With DFT (r2SCAN), we obtain for the Rb2NiCl5(100) surface in I4mm (17.6-Å-thick slab) a maximum spin magnetic moment on a single atom of 0.867 μB. With MS1, we obtain for NiC2O4 in P2_1/c (remark: not the ground state) a maximum spin magnetic moment on a single atom of 1.740 μB. With r²SCAN+rVV10, we obtain for Mn3B2O6 in Pnnm (remark: not the ground state) a maximum spin magnetic moment on a single atom of 4.416 μB. With LDA+U, we obtain for the MnZnF4(010) surface in P2_1/c (4.8-Å-thick slab) (remark: not the ground state) a maximum spin magnetic moment on a single atom of 4.549 μB.